DFT results

initially bare Si(111), with adatoms and rest atoms (2×2), after adsorbing 7.8 F per nm², reaction 1/2 F2(g) → F(surface), 1.53 nm² cell
functional: HSE06//r2SCAN+rVV10
remark: r2SCAN+rVV10 missed its lab check on metals; a rebuilt layer, which a real surface needn't reach
mean energy change of the reaction on going from zero to this coverage: -4.66 eV
incremental reaction energy, averaged from 5.2 per nm² up to this coverage: -4.50 eV

rhombohedral lanthanum aluminate, N_O-Si_Al, in its lowest form at each charge
functional: hybrid DFT (HSE06)
remark: rough, as the host's stress is far from linear; not checked against measurements
relaxation volume in charge state +1 with the Fermi level at the valence band maximum: -2.4 Å³
V_rel (q = +1, E_F = CBM): -3.8 Å³

complexation equilibrium [Fe(C2O4)(H2O)4](aq) + C2O4²⁻(aq) ⇌ [Fe(C2O4)2(H2O)2]²⁻(aq) + 2 H2O, ligand, in any protonation state: oxalate
functional: PBE0-D3(BJ)/SMD//B3LYP-D4 with no outer waters
remark: the same calculation in ωB97M-V/SMD missed its lab check; the method's mean absolute error on like measurements is 10.0 log units
log K for binding at 25 °C: 9.8

a-HfO2 (6.7 F/nm²), N atom (bonded to H and 2 Si, and to Hf of the surface) of intact adsorbed SiMe3(NHSiMe3), coverage 0.84 per nm²
functional: r2SCAN ΔSCF on r2SCAN+rVV10 geometries
remark: not checked against measurements; one small patch, and a learned potential made the glass; the surface is metastable, as it has a lower form
ΔBE(N 1s) relative to N bonded to H and 2 Si in gas-phase SiMe3(NHSiMe3): 0.92 eV
initial-state part of the N 1s shift (relative to N bonded to H and 2 Si in gaseous SiMe3(NHSiMe3)): 2.14 eV
final-state (screening) part of the N 1s shift (relative to N bonded to H and 2 Si in gaseous SiMe3(NHSiMe3)): -1.22 eV